{"compound": "Cs3Ga7Ge6As4", "space_group": "F-43m", "system": "(110) surface", "method": "r2SCAN+rVV10", "specific surface energy [J/m2]": 0.8}
{"compound": "(111)-oriented cuprous oxide surface", "space_group": "Pbcm", "method": "r2SCAN+U+rVV10", "specific surface energy [J/m2]": 0.8}